{"compound": "Mg2In3GaO8", "space_group": "R-3m, No. 166", "method": "MACE-MPA-0 (machine-learned potential)", "G_VRH [GPa]": 58.20, "modulus of elasticity (Hill average) [GPa]": 152.1, "stiffness matrix element C11 [GPa]": 217.3, "stiffness matrix element C12 [GPa]": 93.69, "stiffness matrix element C13 [GPa]": 80.69, "stiffness matrix element C33 [GPa]": 237.7}
{"compound": "Ti3Co2Ag3", "space_group": "P-62m, No. 189", "method": "EAM (force field)", "G_VRH [GPa]": 37.90, "modulus of elasticity (Hill average) [GPa]": 102.8, "stiffness matrix element C11 [GPa]": 160.6, "stiffness matrix element C12 [GPa]": 95.93, "stiffness matrix element C13 [GPa]": 93.72, "stiffness matrix element C33 [GPa]": 181.3}
{"compound": "RhSc2AlS6", "space_group": "R-3, No. 148", "method": "PET-OMat-S (machine-learned potential)", "G_VRH [GPa]": 31.60, "modulus of elasticity (Hill average) [GPa]": 82.25, "stiffness matrix element C11 [GPa]": 103.6, "stiffness matrix element C12 [GPa]": 40.74, "stiffness matrix element C13 [GPa]": 56.40, "stiffness matrix element C33 [GPa]": 110.3}
{"compound": "K2TeSOF4", "space_group": "Cm, No. 8", "method": "PBEsol", "G_VRH [GPa]": 6.82, "modulus of elasticity (Hill average) [GPa]": 17.68, "Hill-averaged Poisson ratio": 0.297, "speed of sound (longitudinal, polycrystalline) [km s⁻¹]": 2.815, "transverse wave speed c_T in a polycrystalline solid [km s⁻¹]": 1.513}